formula & symmetry & case & theory & remark & surface energy [J/m²] \\
\hline
Li$_5$NCl$_2$ & R$\bar{3}$m & (11$\bar{2}$0)-oriented surface, d$_{slab}$ = 9.0 Å & DFT (PBEsol) & - & 0.53 \\
wurtzite ZnO & P63mc & (10-10) surface, 11.4 Å film & PET-MAD-S 1.6 (machine-learned potential) & - & 1.10 \\
Zn$_2$CdMgO$_4$ & P3m1 & (11$\bar{2}$0)-oriented surface, d$_{slab}$ = 5.0 Å & MACE-MPA-0 (machine-learned potential) & - & 0.89 \\
HgCdSeTe & P3m1 & (11$\bar{2}$0)-oriented surface, d$_{slab}$ = 6.7 Å & DFT (PBE) & doubtful: it includes the strain energy of another functional's geometry & 0.19 \\
rock-salt YAs & - & (001)-oriented surface, d$_{slab}$ = 11.7 Å & MACE-MPA-0 (machine-learned potential) & - & 0.73 \\
δ-SnAu & P6$_3$/mmc & (10$\bar{1}$0)-oriented surface, d$_{slab}$ = 15.0 Å & PET-OMat-S (machine-learned potential) & - & 0.54 \\
B20 AlPt & - & (110)-oriented surface, d$_{slab}$ = 3.4 Å & DFT (PBEsol) & - & 1.87 \\
Au$_4$Ti & I4/m & (110)-oriented surface, d$_{slab}$ = 13.6 Å & PET-MAD-S 1.6 (machine-learned potential) & - & 1.26 \\